DFT results

rev-vdW-DF2 on r2SCAN+rVV10 geometries gives one In atom on suspended single-layer 1H-WSe2 containing one W vacancy (remark: the same calculation in r2SCAN+rVV10 missed its lab check) an energy relative to an adatom on the pristine sheet (at the transition state for passing through) of -1.21 eV.

RPBE-D3(0) on r2SCAN+rVV10 geometries predicts that one Se atom on free-standing monolayer h-BN with a four-atom hole (one N and its three neighbours) (remark: barely checked against measurements; bonds of the sheet break open) has an energy relative to an adatom on the pristine sheet (at its deepest site) of -4.02 eV.

r2SCAN+rVV10 gives a single bromine atom on a suspended single-layer 1H-WS2 membrane with one sulfur atom missing from its upper side (remark: r2SCAN+rVV10 missed the one such barrier measured; bonds of the sheet break open) an energy relative to an adatom on the pristine sheet (at the transition state for passing through) of 7.04 eV.

HSE06-D3(BJ) on r2SCAN+rVV10 geometries predicts that one F atom on free-standing graphene with a single C vacancy (remark: barely checked against measurements) has an energy relative to an adatom on the pristine sheet (at its deepest site) of -3.09 eV.

rev-vdW-DF2 on r2SCAN+rVV10 geometries gives one C atom on suspended graphene with a hexagonal hexavacancy whose 6 edge carbons are substituted with N (remark: barely checked against measurements) an energy relative to an adatom on the pristine sheet (at its deepest site) of -3.09 eV.